| formula | case | method | remark | hafnium partial atomic charge (IAO scheme, ground state) [e] |
|---|---|---|---|---|
| o-Hf₀.₅Zr₀.₅O₂(100) on a-SiO₂ | Hf atom (bonded to 6 O at 2.11 to 2.34 Å; 2.0 Å from the defect's centre; 4.0 Å into the orthorhombic Hf0.5Zr0.5O2 from the interface) at an O vacancy (charge 0; 3.0 Å into the orthorhombic Hf0.5Zr0.5O2 from the interface) in a stack | HSE06 | one small model of the interface; the alloy is an ordered stand-in | 1.29 |
| amorphous HfO2 on amorphous SiO2 | Hf atom (bonded to 1 H at 1.96 Å and 6 O at 2.00 to 2.42 Å; bonded to the added H; 0.4 Å into the amorphous HfO2 from the interface) at interstitial H (charge -1; 0.9 Å into the amorphous SiO2 from the interface) in a stack | HSE06 | one small model of the interface | 1.47 |
| amorphous HfO2 on amorphous Al2O3 | Hf atom (bonded to 6 O at 1.99 to 2.63 Å; 2.1 Å from the defect's centre; 2.8 Å into the amorphous HfO2 from the interface) at an O vacancy (charge 0; 1.7 Å into the amorphous HfO2 from the interface) in a stack | HSE06 | one small model of the interface | 1.43 |
| amorphous HfO₂ film on amorphous In₂O₃ | Hf atom (bonded to 7 O at 2.04 to 2.36 Å; 0.7 Å into the amorphous HfO2 from the interface) in a stack | HSE06 | one small model of the interface | 1.60 |
| amorphous HfO₂ film on amorphous InGaZnO₄ | Hf atom (bonded to 6 O at 1.98 to 2.27 Å; 2.5 Å into the amorphous HfO2 from the interface) in a stack | HSE06 | one small model of the interface | 1.54 |
| HfO₂ on SiO₂/Si(110) | Hf atom (bonded to 5 O at 1.88 to 2.10 Å; 4.0 Å into the amorphous HfO2 from the SiO2/HfO2 interface nearest the channel's lower face) in a stack | HSE06 | one small model of the interface | 1.52 |
| HfO₂-on-silicon system with (001) substrate orientation | Hf atom (bonded to 6 O at 1.98 to 2.17 Å; 2.2 Å into the amorphous HfO2 from the interface) in a stack | HSE06 | one small model of the interface | 1.53 |